compound & symmetry & method & bulk modulus [GPa] \\
\hline
Sn8S5SeTe2 & P2/m & MACE-MPA-0 (machine-learned potential) & 41 \\
Li$_4$ZrS$_4$ & No. 121 & r2SCAN meta-GGA & 26 \\